Formula & Case & Functional & Remark & Result \\
\hline
BSG (Si$_{30}$B$_{8}$O$_{72}$, B:Si = 4:15) & reaction B-O + HF → B-F + H-O of one molecule with one B-O bond, at one 1.37 Å bond picked for a low transition state, with the attacked B bonded to 3 O, and the leaving O to 1 B and 1 Si at an angle of 124° to the bond & r2SCAN+rVV10 & the glass is a bond-switching model & calculated band gap at Γ of the host cell before the molecule is added 6.20 eV; calculated zone-center band gap of the supercell with the intact molecule next to the reaction site 6.16 eV; calculated electronic gap of the cell at k = 0 in the transition state (TS) 6.22 eV; calculated zone-center band gap of the reacted supercell 6.26 eV \\
FSG (SiOF) with 7 at.% F (modeled as Si$_{36}$F$_{8}$O$_{68}$) & reaction Si-F + NH3 → Si-NH2 + HF of one molecule with one Si-F bond, at one 1.58 Å bond picked as typical, with the attacked Si bonded to F at 1.58, O at 1.60, O at 1.61 and O at 1.61 Å, and the leaving F to 1 Si & PBE0-D3(BJ) on r2SCAN+rVV10 geometries & the glass is a bond-switching model & calculated band gap at Γ of the host cell before the molecule is added 8.47 eV; calculated zone-center band gap of the supercell with the intact molecule next to the reaction site 6.62 eV; calculated electronic gap of the cell at k = 0 in the transition state (TS) 7.93 eV; calculated zone-center band gap of the reacted supercell 6.90 eV \\
HfO$_{2}$ glass & reaction Hf-O + H2O → Hf-OH + H-O of one molecule with one Hf-O bond, at one 2.08 Å bond picked for a low transition state, with the attacked Hf bonded to 6 O, and the leaving O to 3 Hf at angles of 106° and 147° to the bond & PBE0-D3(BJ) on r2SCAN+rVV10 geometries & a learned potential made the glass & calculated band gap at Γ of the host cell before the molecule is added 6.44 eV; calculated zone-center band gap of the supercell with the intact molecule next to the reaction site 6.50 eV \\
GeS$_{2}$ glass & reaction Ge-S + HF → Ge-F + H-S of one molecule with one Ge-S bond, at one 2.26 Å bond picked as typical, with the attacked Ge bonded to 4 S, and the leaving S to 2 Ge at an angle of 82° to the bond & PBE0-D3(BJ) on r2SCAN+rVV10 geometries & a learned potential made the glass & calculated band gap at Γ of the host cell before the molecule is added 3.29 eV; calculated zone-center band gap of the supercell with the intact molecule next to the reaction site 3.19 eV; calculated electronic gap of the cell at k = 0 in the transition state (TS) 3.09 eV; calculated zone-center band gap of the reacted supercell 3.33 eV \\
AlN glass & reaction Al-N + HF → Al-F + H-N of one molecule with one Al-N bond, at one 1.9 Å bond picked as typical, with the attacked Al bonded to 4 N, and the leaving N to 4 Al at angles of 112°, 116° and 121° to the bond & PBE0-D3(BJ) on r2SCAN+rVV10 geometries & a learned potential made the glass; the molecule falls apart with no barrier; the attacked bond doesn't fully break & calculated zone-center band gap of the reacted supercell 4.53 eV \\
SrTiO$_{3}$ glass & reaction Sr-O + H2O → Sr-OH + H-O of one molecule with one Sr-O bond, at one 2.41 Å bond picked for a low product, with the attacked Sr bonded to 7 O, and the leaving O to 1 Ti and 3 Sr at angles of 98°, 112° and 116° to the bond & PBE0-D3(BJ) on r2SCAN+rVV10 geometries & a learned potential made the glass & calculated band gap at Γ of the host cell before the molecule is added 5.65 eV; calculated zone-center band gap of the supercell with the intact molecule next to the reaction site 5.62 eV \\
P2O5-SiO2 glass with an atomic ratio Si:P of 8:1 (model composition Si$_{32}$P$_{4}$O$_{74}$) & reaction P=O + NH3 → P(NH2)-OH of one molecule with one P=O bond, at one 1.46 Å bond picked as typical, with the attacked P bonded to O at 1.46, O at 1.55, O at 1.57 and O at 1.58 Å, and the double bond's O to 1 P & r2SCAN+rVV10 & the glass is a bond-switching model & calculated band gap at Γ of the host cell before the molecule is added 5.32 eV; calculated zone-center band gap of the supercell with the intact molecule next to the reaction site 5.36 eV; calculated electronic gap of the cell at k = 0 in the transition state (TS) 4.80 eV; calculated zone-center band gap of the reacted supercell 5.23 eV \\
amorphous organosilicate dielectric (SiCOH) with a CH$_{2}$ bridge fraction of 0.25 (model composition Si$_{32}$C$_{16}$O$_{48}$H$_{32}$) & reaction Si-C + H2O → Si-OH + H-C of one molecule with one Si-C bond, at one 1.84 Å bond picked for a low transition state, with the attacked Si bonded to 2 O and 2 C, and the leaving C to 2 H and 2 Si at angles of 105°, 113° and 122° to the bond & r2SCAN+rVV10 & the glass is a bond-switching model & calculated band gap at Γ of the host cell before the molecule is added 5.35 eV; calculated zone-center band gap of the supercell with the intact molecule next to the reaction site 5.28 eV; calculated electronic gap of the cell at k = 0 in the transition state (TS) 4.84 eV; calculated zone-center band gap of the reacted supercell 5.32 eV \\
HfAl$_{2}$O$_{5}$ glass & reaction Al-O + HF → Al-F + H-O of one molecule with one Al-O bond, at one 1.88 Å bond picked for a low product, with the attacked Al bonded to 6 O, and the leaving O to 3 Al at angles of 89° and 120° to the bond & PBE0-D3(BJ) on r2SCAN+rVV10 geometries & a learned potential made the glass & calculated band gap at Γ of the host cell before the molecule is added 6.58 eV \\
hydrogenated amorphous silicon carbide (a-SiC:H, 42 at.% H, Si$_{40}$C$_{44}$H$_{60}$ cell) & reaction Si-Si + HCl → Si-Cl + H-Si of one molecule with one Si-Si bond, at one 2.39 Å bond picked as typical, with the attacked Si bonded to 2 C and 2 Si, and the leaving Si to 1 H, 2 C and 1 Si at angles of 98°, 116° and 116° to the bond & PBE0-D3(BJ) on r2SCAN+rVV10 geometries & the glass is a bond-switching model & calculated band gap at Γ of the host cell before the molecule is added 4.35 eV; calculated zone-center band gap of the supercell with the intact molecule next to the reaction site 4.31 eV; calculated electronic gap of the cell at k = 0 in the transition state (TS) 4.12 eV; calculated zone-center band gap of the reacted supercell 4.37 eV \\
amorphous Si$_{40}$O$_{40}$N$_{18}$C$_{10}$H$_{14}$ cell representing SiOCN with 11 at.% H & reaction Si-C + NH3 → Si-NH2 + H-C of one molecule with one Si-C bond, at one 1.86 Å bond picked as typical, with the attacked Si bonded to 2 O, 1 N and 1 C, and the leaving C to 2 H and 2 Si at angles of 109°, 110° and 112° to the bond & PBE0-D3(BJ) on r2SCAN+rVV10 geometries & the glass is a bond-switching model & calculated band gap at Γ of the host cell before the molecule is added 6.46 eV; calculated zone-center band gap of the supercell with the intact molecule next to the reaction site 6.51 eV; calculated electronic gap of the cell at k = 0 in the transition state (TS) 5.46 eV; calculated zone-center band gap of the reacted supercell 6.39 eV \\
hydrogenated amorphous silicon carbonitride (SiCN:H) with 39% H (modelled as Si36N22C28H54) & reaction Si-N + H2 → Si-H + H-N of one molecule with one Si-N bond, at one 1.78 Å bond picked as typical, with the attacked Si bonded to 3 N and 1 C, and the leaving N to 3 Si at angles of 120° and 125° to the bond & PBE0-D3(BJ) on r2SCAN+rVV10 geometries & the glass is a bond-switching model; the highest of 3 saddles; a higher saddle may lie on the way & calculated electronic gap of the cell at k = 0 in the transition state (TS) 5.55 eV \\